We ran r2SCAN+rVV10 on a surface Pd atom (bonded to H and 9 Pd, and to Si of the adsorbate; 0.1 Å above the adsorbate-free surface's top heavy atom; one of 2 alike) beside the adsorbed product of the step SiH4 → SiH3* + H* on clean Pd(111) (coverage = 0.95/nm2) (remark: the product may have lower forms) and found that its length of the Pd–H bond is 1.66 Å, its shortest Pd–Pd bond length is 2.72 Å, its Pd-Pd bond length (max) is 2.90 Å and its Pd(surface)-Si(adsorbate) bond distance is 2.32 Å.